Computed values

r2SCAN gives tetragonal Ti$_2$Rh in I4/mmm a shear modulus of 91 GPa and a Young's modulus of 233 GPa.